## BaSr4O5 [C2/m], (010) surface, 3.7 Å film
DFT-LDA results
calculated smallest valence-to-conduction band gap at the same k-point: 2.583 eV

## Pb3 S3 Se2 Sn2(110) surface [I4mm, tetragonal], slab thickness = 8.9 Å
HSE06 hybrid DFT results
E_vac − E_CBM: 3.3 eV

## BaLa2S4 [I-42d], Cl substituting for S, 1 in 16
r²SCAN+rVV10 results
substitutional energy: 0.6 eV

## Al1 Pt1 Y4 Zn2(11-20) surface [R-3m, rhombohedral], slab thickness = 9.9 Å
HSE06 hybrid DFT results
WF: 3.4 eV

## Ba2 Bi1 Ca2 S1 Sb1 [I4mm, tetragonal]
HSE06 hybrid DFT results
calculated width of the largest electronic gap close to E_F: 1.062 eV
calculated energy of the lowest unoccupied state relative to the highest occupied state: 1.062 eV

## Ag1 Al3 Ti2 [P3m1, trigonal]
vdW-DF-cx results
remark: doubtful: it includes the strain energy of another functional's geometry
ΔH_f: -0.1 eV per atom

## La3Cu2Zn7 [C2/m], (100) surface, 13.2 Å film
HSE06 hybrid DFT results
electronic density of states near the Fermi level (within about 0.2 eV): 0.471 states/eV per atom

## Se2 Te4 Zr3 [P-3m1, trigonal], Se-site Bi (BiSe), 1-in-8 replacement
HSE06+D3(BJ) results
electronic density of states near the Fermi level (within about 0.4 eV): 0.211 states/eV per atom